Calculated properties

When CdSnPAs (I2₁2₁2₁, orthorhombic) ((100) plane strained biaxially by +2%) is calculated with r2SCAN, the strain energy is 5.084 meV/atom and the mean in-plane stress σ∥ (positive = tensile) is 1.483 GPa.
When Ga2AsSb (Cm) (+3% uniaxial strain along [100]) is calculated with r2SCAN+D4, the strain energy is 8.149 meV/atom and the uniaxial stress (+ tensile, − compressive) is 3.400 GPa.
When ZrSn2S4Se2 (P3m1) (-3% uniaxial strain along [11-20]) is calculated with optB88-vdW, the strain energy is 7.756 meV/atom and the uniaxial stress (+ tensile, − compressive) is -3.453 GPa.
We ran PET-OMat-S (machine-learned potential) on ScInAl₂N₄ (R3m, rhombohedral) ((0001) plane strained biaxially by +0.5%) and found that its strain energy is 0.766 meV/atom and its mean in-plane stress σ∥ (positive = tensile) is 2.415 GPa.
We ran rVV10 on β-indium(II) selenide (P6₃/mmc, hexagonal) (uniaxial [11-20] strain of -0.5%) and found that its strain energy is 0.120 meV/atom and its uniaxial stress (+ tensile, − compressive) is -0.225 GPa.
We ran PBEsol on tellurium(IV) oxide (Fdd2, orthorhombic) ((001) plane strained biaxially by +1%) and found that its strain energy is 1.062 meV/atom and its mean in-plane stress σ∥ (positive = tensile) is 1.083 GPa.
We ran MACE-MPA-0 (machine-learned potential) on GaAl3N2P2 (P3m1) (+4.5% biaxial strain in the (0001) plane) and found that its strain energy is 30.09 meV/atom and its mean in-plane stress σ∥ (positive = tensile) is 6.407 GPa.
We ran MACE-MPA-0 (machine-learned potential) on orthorhombic barium silicide ((010) plane strained biaxially by -0.8%) and found that its strain energy is 0.792 meV/atom and its mean in-plane stress σ∥ (positive = tensile) is -0.555 GPa.
We ran PET-OMat-S+D3(BJ) (machine-learned potential) on MgHgTe2 (P-4m2) (-1% biaxial strain in the (001) plane) and found that its strain energy is 0.638 meV/atom and its mean in-plane stress σ∥ (positive = tensile) is -0.301 GPa.
We ran EAM (force field) on TiAg3 (P63/mmc) (+2% biaxial strain in the (0001) plane, other dimensions held) and found that its strain energy is 9.744 meV/atom and its mean in-plane stress σ∥ (positive = tensile) is 4.141 GPa.
When MoSTe (R3m, rhombohedral) ((0001) plane strained biaxially by +1%) is calculated with rev-vdW-DF2, the strain energy is 2.482 meV/atom and the mean in-plane stress σ∥ (positive = tensile) is 1.932 GPa.
We ran rigid-ion Morse (force field) on Ca2Ti2SnSiO10 (C2) (+2.25% biaxial strain in the (010) plane) and found that its strain energy is 6.271 meV/atom and its mean in-plane stress σ∥ (positive = tensile) is 3.302 GPa.
When wurtzite aluminium nitride ((11-20) plane strained biaxially by -1.5%) is calculated with revTPSS, the strain energy is 5.882 meV/atom and the mean in-plane stress σ∥ (positive = tensile) is -5.866 GPa.
When Ca₂PF (Pmmn, orthorhombic) ((001) plane strained biaxially by +3%) is calculated with MS1, the strain energy is 12.53 meV/atom and the mean in-plane stress σ∥ (positive = tensile) is 2.972 GPa.
When K₂Li₂SeTe (P4mm, tetragonal) (uniaxial [110] strain of -1.2%) is calculated with LDA, the strain energy is 0.529 meV/atom and the uniaxial stress (+ tensile, − compressive) is -0.574 GPa.
When ScBiS3 (R3c) (+1.6% uniaxial strain along [1-100], other dimensions held) is calculated with PET-OMAD-S (machine-learned potential), the strain energy is 1.684 meV/atom and the uniaxial stress (+ tensile, − compressive) is 1.462 GPa.
When In₂Ga₂PSb₃ (P3m1, trigonal) (uniaxial [0001] strain of +1.6%) is calculated with PBEsol, the strain energy is 2.173 meV/atom and the uniaxial stress (+ tensile, − compressive) is 1.476 GPa.
When YNiB2 (Amm2) (+2.25% uniaxial strain along [100]) is calculated with CHGNet 0.3.0 (machine-learned potential), the strain energy is 2.701 meV/atom and the uniaxial stress (+ tensile, − compressive) is 2.800 GPa.
We ran PET-OMAD-S+D3(BJ) (machine-learned potential) on Sr₃Ti₂ZrO₉ (P-3m1, trigonal) ((0001) plane strained biaxially by -2.4%) and found that its strain energy is 14.82 meV/atom and its mean in-plane stress σ∥ (positive = tensile) is -8.268 GPa.
We ran PET-OMat-S (machine-learned potential) on Sr2AlNbO6 (Fm-3m) (+1.6% uniaxial strain along [110], other dimensions held) and found that its strain energy is 2.885 meV/atom and its uniaxial stress (+ tensile, − compressive) is 4.632 GPa.
We ran r2SCAN on Sr₄As₂ClBr (P2/m, monoclinic) ((100) plane strained biaxially by +1%) and found that its strain energy is 1.353 meV/atom and its mean in-plane stress σ∥ (positive = tensile) is 0.664 GPa.
When BaCu₂HfS₄ (I222, orthorhombic) (uniaxial [100] strain of -2.4%) is calculated with AM05, the strain energy is 2.871 meV/atom and the uniaxial stress (+ tensile, − compressive) is -1.630 GPa.
We ran PBEsol on Li2PbGeS4 (I-42m) (-1.2% uniaxial strain along [001]) and found that its strain energy is 0.343 meV/atom and its uniaxial stress (+ tensile, − compressive) is -0.466 GPa.
When Mg3BN3 (P63/mmc) (-2% biaxial strain in the (0001) plane) is calculated with PBEsol, the strain energy is 7.400 meV/atom and the mean in-plane stress σ∥ (positive = tensile) is -4.845 GPa.
When ordered Al₀.₈Ga₀.₂N (Immm, orthorhombic) (-3.6% biaxial strain in (001), no Poisson relaxation) is calculated with PBEsol, the strain energy is 51.03 meV/atom and the mean in-plane stress σ∥ (positive = tensile) is -28.91 GPa.
We ran r2SCAN on Be₂Zn₃S₄Se (I-4m2, tetragonal) (+2.4% shear, axes [100] and [001]) and found that its strain energy is 1.858 meV/atom and its shear stress is 1.377 GPa.
We ran PET-OMat-S (machine-learned potential) on cubic perovskite CsHgF3 (Pm-3m) (-2.4% biaxial strain in the (111) plane) and found that its strain energy is 4.308 meV/atom and its mean in-plane stress σ∥ (positive = tensile) is -1.403 GPa.
We ran PBEsol on In₃Ga₅P₂As₆ (R3m, rhombohedral) ((0001) plane strained biaxially by -0.8%) and found that its strain energy is 1.349 meV/atom and its mean in-plane stress σ∥ (positive = tensile) is -1.138 GPa.
We ran mBEEF on SnHfO₃ (R3m, rhombohedral) ((0001) plane strained biaxially by -4.5%) and found that its strain energy is 59.62 meV/atom and its mean in-plane stress σ∥ (positive = tensile) is -15.01 GPa.
When zinc telluride (P6₄22, hexagonal) (uniaxial [0001] strain of +2.25%) is calculated with r2SCAN, the strain energy is 2.997 meV/atom and the uniaxial stress (+ tensile, − compressive) is 1.669 GPa.
We ran PET-MAD-S 1.6+D3(BJ) (machine-learned potential) on ordered BeTe₀.₇₅Se₀.₂₅ (Amm2, orthorhombic) ((010) plane strained biaxially by +1%) and found that its strain energy is 1.363 meV/atom and its mean in-plane stress σ∥ (positive = tensile) is 0.980 GPa.
When Ga5P4Sb (Imm2) (+1% biaxial strain in the (100) plane) is calculated with PBEsol+D3, the strain energy is 2.246 meV/atom and the mean in-plane stress σ∥ (positive = tensile) is 1.665 GPa.